{"formula": "NaLaHf2O6", "sg": "P4/mmm", "case": "at 9 GPa", "xc": "PBE0@PBE", "calculated bandgap energy [eV]": 6.14}
{"formula": "NbO6Pb2Zr", "sg": "P4/mmm, tetragonal", "case": "-2.4% uniaxial strain parallel to [100]", "xc": "PBEsol", "calculated bandgap energy [eV]": 0.00}
{"formula": "T1-phase sodium niobate", "case": "biaxial ε∥ = -1.5%, (001) plane", "xc": "HSE06@PBE", "calculated bandgap energy [eV]": 3.63, "lab value": "unstrained NaNbO3 (Pbcm): band gap = 3.4 eV (approximate typical value)"}
{"formula": "ferroelectric LiNbO3", "sg": "R3c", "xc": "HSE06@PBE", "calculated bandgap energy [eV]": 5.46, "lab value": "optical gap = 3.85 eV (single crystal, congruent composition, absorption edge at 322 nm)"}
{"formula": "Mo2N3Nb", "sg": "P-6m2, hexagonal", "xc": "RPBE", "calculated bandgap energy [eV]": 0.00}
{"formula": "Al2SnWO8", "sg": "Cm", "xc": "PBE", "calculated bandgap energy [eV]": 2.00}
{"formula": "GeSn2Te6", "case": "two-dimensional crystal", "xc": "PBE", "calculated bandgap energy [eV]": 0.00}
{"formula": "NaAuClI", "sg": "Pmm2", "xc": "GW (G₀W₀@PBE)", "calculated bandgap energy [eV]": 1.81}